Relaxed structures from a DFT study of the reaction N2O* → NO* + N* on Ir(111) precovered with 2.9 PF3 per nm²

They can include metastable forms and reference structures, such as a clean host or a free molecule. Learned potentials proposed many of the starting structures, and made any amorphous part.

A slab (F9Ir96P3), relaxed in rev-vdW-DF2 with the first 64 atoms held:
108
Lattice="10.9144 0 0 -5.4572 9.4522 0 0 0 27.5" pbc="T T F"
Ir 1.364 0.788 6
Ir 4.093 0.788 6
Ir 6.822 0.788 6
Ir 9.55 0.788 6
Ir 0 3.151 6
Ir 2.729 3.151 6
Ir 5.457 3.151 6
Ir 8.186 3.151 6
Ir -1.364 5.514 6
Ir 1.364 5.514 6
Ir 4.093 5.514 6
Ir 6.822 5.514 6
Ir -2.729 7.877 6
Ir 0 7.877 6
Ir 2.729 7.877 6
Ir 5.457 7.877 6
Ir 0 0 8.228
Ir 2.729 0 8.228
Ir 5.457 0 8.228
Ir 8.186 0 8.228
Ir -1.364 2.363 8.228
Ir 1.364 2.363 8.228
Ir 4.093 2.363 8.228
Ir 6.822 2.363 8.228
Ir -2.729 4.726 8.228
Ir 0 4.726 8.228
Ir 2.729 4.726 8.228
Ir 5.457 4.726 8.228
Ir -4.093 7.089 8.228
Ir -1.364 7.089 8.228
Ir 1.364 7.089 8.228
Ir 4.093 7.089 8.228
Ir 0 1.575 10.456
Ir 2.729 1.575 10.456
Ir 5.457 1.575 10.456
Ir 8.186 1.575 10.456
Ir -1.364 3.938 10.456
Ir 1.364 3.938 10.456
Ir 4.093 3.938 10.456
Ir 6.822 3.938 10.456
Ir -2.729 6.301 10.456
Ir 0 6.301 10.456
Ir 2.729 6.301 10.456
Ir 5.457 6.301 10.456
Ir -4.093 8.665 10.456
Ir -1.364 8.665 10.456
Ir 1.364 8.665 10.456
Ir 4.093 8.665 10.456
Ir 1.364 0.788 12.684
Ir 4.093 0.788 12.684
Ir 6.822 0.788 12.684
Ir 9.55 0.788 12.684
Ir 0 3.151 12.684
Ir 2.729 3.151 12.684
Ir 5.457 3.151 12.684
Ir 8.186 3.151 12.684
Ir -1.364 5.514 12.684
Ir 1.364 5.514 12.684
Ir 4.093 5.514 12.684
Ir 6.822 5.514 12.684
Ir -2.729 7.877 12.684
Ir 0 7.877 12.684
Ir 2.729 7.877 12.684
Ir 5.457 7.877 12.684
Ir 0.007 0.001 14.892
Ir 2.735 0.006 14.911
Ir 8.191 0.016 14.91
Ir 1.375 2.353 14.91
Ir 4.088 2.351 14.912
Ir 6.836 2.358 14.914
Ir 9.543 2.358 14.916
Ir -2.722 4.734 14.911
Ir -0.004 4.715 14.896
Ir 2.733 4.714 14.887
Ir 5.468 4.715 14.896
Ir -4.074 7.087 14.909
Ir -1.376 7.083 14.911
Ir 1.366 7.092 14.896
Ir 4.1 7.093 14.898
Ir 0.001 9.449 14.891
Ir 0.013 1.563 17.066
Ir 5.469 1.559 17.069
Ir -1.332 3.936 17.069
Ir 6.807 3.936 17.066
Ir 1.372 3.953 17.074
Ir 4.103 3.954 17.065
Ir 0.042 6.291 17.07
Ir 2.744 6.293 17.07
Ir 5.448 6.291 17.074
Ir 1.365 8.641 17.071
Ir 4.114 8.635 17.07
Ir -4.106 8.668 17.068
Ir -1.331 8.654 17.066
Ir 2.742 1.569 17.305
Ir 8.196 1.563 17.295
Ir -2.717 6.294 17.295
P 8.206 1.549 19.452
P 2.76 1.586 19.46
P -2.738 6.3 19.451
F 8.567 0.222 20.209
F 3.686 0.572 20.226
F 1.427 1.305 20.241
F 6.885 1.897 20.228
F 9.179 2.514 20.221
F 3.192 2.892 20.215
F 7.516 5.096 20.217
F -1.379 6.345 20.237
F -3.471 7.467 20.21
